Calculated properties

Calculations on an ordered substitutional alloy with Zn occupying 1/8 of the Al sites in AlN (P6_3mc) (B4 parent lattice, cell formula Al7ZnN8, cell symmetry P3m1, total charge 0, shear plane (10-10), shear direction [-12-10], all other stresses zero) with r2SCAN meta-GGA yield an interatomic distance of the most elongated Al-N neighbor pair at 0% applied shear strain of 1.877 Å, an interatomic distance of the most elongated Al-N neighbor pair at 1.4% applied shear strain of 1.882 Å, an interatomic distance of the most elongated Al-N neighbor pair at 3.5% applied shear strain of 1.889 Å, an interatomic distance of the most elongated Al-N neighbor pair at 7% applied shear strain of 1.900 Å, an interatomic distance of the most elongated Al-N neighbor pair at 10.5% applied shear strain of 1.911 Å and an interatomic distance of the most elongated Al-N neighbor pair at 14% applied shear strain of 1.921 Å.